Compound & Case & Functional & Remark & Result \\
\hline
bare amorphous HfO2 & reaction Ru(dmbd)(CO)3 → RuC9H10O3* (in which its C bonds to the surface's O; Ru(dmbd)(CO)3 = tricarbonyl(2,3-dimethylbutadiene)ruthenium), 1.19 nm² cell & HSE06-D3(BJ)//r2SCAN+rVV10 & not checked against measurements; one patch of a glass that a learned potential made & reaction energy to the adsorbed products, relative to the separated reactants -1.64 eV \\
TiN(111), with a full layer of O in the places of the next N, and H on one O in three & reaction CoCp(CO)2 → Co(C5H5)(CO)* + CO (CoCp(CO)2 = dicarbonyl(cyclopentadienyl)cobalt), 0.93 nm² cell & RPBE//r2SCAN+rVV10 & not checked against measurements; a structure isn't fully relaxed & reaction energy to the adsorbed products, relative to the separated reactants 2.29 eV; product desorption energy -0.14 eV \\
non-crystalline SiO₂ with 4.1 surface OH groups per square nanometer & reaction O-H* + Cu(dmap)2 → O-Cu(dmap)* + Hdmap (Cu(dmap)2 = bis(1-dimethylamino-2-propoxo)copper) at a full inhibitor layer of (dimethylamino)trimethylsilane (bound by SiMe3(NMe2) + H* → SiC3H9* + C2H7N; 2.8 per nm²), less one molecule per cell,, in-plane cell area 1.45 nm² & ωB97M-V//r2SCAN+rVV10 & not checked against measurements; one patch of a glass that a learned potential made; the slab has a lower form & reaction energy from the separated reactants to the separated products 0.24 eV \\